DFT results

BaTiO₃ (perovskite, 8 f.u. cell, 3 La in place of Ba, 3 Al in place of Ti), one quasirandom supercell, relaxed to zero stress, Cm, pseudocubic axes chosen so that a ≤ b ≤ c
functional: r2SCAN+rVV10
remark: not checked against measurements; includes local shifts around the defects
mean polar off-centring of titanium along the a axis: 0.008 Å
site-averaged Ti polar displacement δb: 0.005 Å
average polar displacement of Ti along c: 0.005 Å

rutile TiO2 with 1 Lu for Ti and 1 interstitial H in 16 formula units, lowest arrangement found, stress-free, space group P1, the ideal rutile cell's axes a ≤ b
functional: DFT (LDA)
remark: not checked against measurements; the rutile cell can't hold a distortion that may lower it; undoped rutile TiO2 comes out much too soft; includes local shifts around the defects
mean polar off-centring of titanium along the a axis: 0.016 Å
site-averaged Ti polar displacement δb: 0.009 Å
average polar displacement of Ti along c: 0.015 Å

B/Ta co-substituted rutile TiO₂ (1 B and 1 Ta per 16 f.u., each replacing one Ti), stress-free P1 cell, most stable atomic arrangement found, axes from the ideal rutile unit cell (a ≤ b)
functional: DFT (LDA)
remark: not checked against measurements; the rutile cell can't hold a distortion that may lower it; undoped rutile TiO2 comes out much too soft; includes local shifts around the defects
mean polar off-centring of titanium along the a axis: 0.010 Å
site-averaged Ti polar displacement δb: 0.024 Å
average polar displacement of Ti along c: 0.013 Å

rutile TiO₂ with 2 Ti replaced by La and 1 oxygen vacancy in a supercell of 16 formula units, stress-free P1 cell, most stable atomic arrangement found, axes from the ideal rutile unit cell (a ≤ b)
functional: DFT (LDA)
remark: not checked against measurements; the rutile cell is partly reconstructed; the rutile cell can't hold a distortion that may lower it; undoped rutile TiO2 comes out much too soft; includes local shifts around the defects
mean polar off-centring of titanium along the a axis: 0.006 Å
site-averaged Ti polar displacement δb: 0.019 Å